With r2SCAN+SOC, we obtain for a (110) slab of tetragonal LaY4Au5 in P4/mmm (slab thickness = 10.0 Å) (remark: doubtful) a density of states within about 0.2 eV of the Fermi level of 0.799 states/eV per atom. Calculations on orthorhombic SrMgAg in Pnma with DFT-r2SCAN yield a density of states within about 0.4 eV of the Fermi level of 0.548 states/eV per atom. Calculations on trigonal Sr3TaTi2O9 in P-3m1 with DFT (LDA) yield a density of states within about 0.4 eV of the Fermi level of 0.197 states/eV per atom. Calculations on a (110) slab of tetragonal Fe2Al in I4_1/amd (slab thickness = 5.0 Å) with DFT-HSE06 (remark: doubtful: it includes the strain energy of another functional's geometry) yield a surface energy of 1.9 J/m2. With DFT-r2SCAN, we obtain for trigonal Hf3ZrBi2P2 in P3m1 a volume of 21 Å³/atom. With r2SCAN+SOC, we obtain for a (110) slab of cubic VRu2Zn in Fm-3m (slab thickness = 6.3 Å) a calculated band gap of 0.0 eV. Calculations on monoclinic NbMo3W2CN5 in Pm with DFT-r2SCAN yield a volume of 10 Å³/atom. With r2SCAN+rVV10, we obtain for a neutral S vacancy (Vac_S) (site 4 of 4) in orthorhombic W2VSnS8 in Imm2 (24-site supercell, all Δμ = 0 relative to the elemental phases) a defect formation energy of -0.3 eV.